{"formula": "Tl2Zn(SO4)2·6H2O", "sg": "P21/c, No. 14", "xc": "r2SCAN meta-GGA", "electron effective mass [m_0]": 0.97}
{"formula": "Ga2La8O19Ti2", "sg": "Pm, No. 6", "xc": "r2SCAN meta-GGA", "hole effective mass along [010] [m_0]": 5.4, "hole effective mass along c [m_0]": 24}
{"formula": "Sc2Fe3Ge4", "sg": "Fmmm", "xc": "r2SCAN meta-GGA", "remark": "metallic, and in good metals electrons carry most of the heat", "Pugh's ratio B/G": 1.48, "longitudinal wave speed cL [km/s]": 5.52, "transverse speed of sound [km/s]": 3.30, "average speed of sound [km/s]": 3.65, "ΘD [K]": 435, "lower limit of lattice thermal conductivity [W/m·K]": 1.1}
{"formula": "CuMg4", "sg": "I4/m, No. 87", "xc": "r2SCAN meta-GGA", "interband part of Im ε(ω) at a photon energy of 3 eV": 3.1, "interband part of Im ε(ω) at a photon energy of 5 eV": 1.3}
{"formula": "BaHoLiS3", "sg": "Cmcm, No. 63", "xc": "r2SCAN shifted to the HSE06 gap", "long-wavelength index of refraction": 2.25, "optical permittivity ε_opt": 5.07, "589 nm refractive index": 2.35, "birefringence in the long-wavelength limit": 0.054, "589 nm birefringence": 0.070, "Abbe's number": 16}
{"formula": "Li2FeI4", "sg": "P-42m", "xc": "r2SCAN+U+rVV10", "magnitude of the Fe spin magnetic moment with spin-orbit coupling [Bohr magnetons]": 3.61}
{"formula": "Ni8Ir2Ga", "sg": "C2/m", "xc": "r2SCAN meta-GGA", "Js [T]": 0.50, "spin polarization at the Fermi level [%]": -56}
{"formula": "CGaTi3", "sg": "Cmcm, No. 63", "xc": "r2SCAN meta-GGA", "interband part of Im ε(ω) at a photon energy of 0.5 eV": 30, "interband part of Im ε(ω) at a photon energy of 0.75 eV": 16, "interband part of Im ε(ω) at a photon energy of 1 eV": 14, "interband part of Im ε(ω) at a photon energy of 1.25 eV": 18, "interband part of Im ε(ω) at a photon energy of 1.5 eV": 20, "interband part of Im ε(ω) at a photon energy of 2 eV": 19}